| Formula | Symmetry | Case | Theory | Result |
|---|---|---|---|---|
| pilsenite (Bi4Te3) | R-3m | bismuth-site silver (Ag_Bi) (6-fold site), 1 in 16 | MACE-MPA-0 (machine-learned potential) | substitutional energy 0.4 eV |
| Hf5C4N | Immm | (010) surface, 9.2 Å film | HSE06 | calculated VBM–CBM gap 0.0 eV |